Calculated properties

At the PBEsol level, Fe3N2 (I4/mmm) (spins alternating (100) planes) shows a net spin moment of 0.0 Bohr magnetons per atom.

At the TPSS level, TiRuRhAl (F-43m) (-2.4% biaxial strain in the (110) plane) shows a D(E) averaged from about 0.2 eV below to about 0.2 eV above EF of 0.054 states/eV per atom.